Simulation summary

Ca at the Σ3 (111)[1-10] symmetric tilt grain boundary in fcc Cu, one solute atom per 0.66 nm² by DFT (r2SCAN) (remark: not checked against measurements) => surface segregation energy from a substitutional site in bulk Cu, solute at its most stable site on either fracture surface (negative if bound) -2.44 eV